Task: estimate the r2SCAN+rVV10 result for AcTlPo2 [R-3m].
Answer: bulk modulus B0 30 GPa